First-principles data

## OH on Rh(111) with 1.3 hfac nm⁻² preadsorbed, 1.57 nm² cell, hfac: hexafluoroacetylacetonate
rev-vdW-DF2 results
remark: this method missed its lab check on clean surfaces
E_f (vs. H2O(g), H2(g)): -0.19 eV

## near-interfacial V_Si center in a Si4O5N2-on-Si(001) stack, 3.4 Å into the Si from interface 1, at a site bonded to 4 Si, Fermi level at the VBM of Si, against Si
DFT (r2SCAN) results
remark: one site in one model; a nearby site is lower; a lower state of another sort isn't counted; not converged with the cell's size; not checked against measurements
defect formation energy E_f for q = -2: 5.48 eV